DFT results

Q: What does r²SCAN give for CoAlSb2Se6 (P2_1/m)?
A: The electronic part of the relative permittivity (εel) is 14.60.

Q: What does r²SCAN+U give for Mn2Sb2O7 (P3121)?
A: The ρ_calc is 5.89 g/cm^3 and the decomposition energy (negative if stable) is 21 meV/atom.

Task: estimate the r²SCAN result for Co4NiPt (P-6).
Answer: average volume per atom 11.5 Å3/atom

Q: What does r²SCAN give for BaGdCuO2(BO3) (P4bm)?
A: The average volume per atom is 12.4 Å3/atom.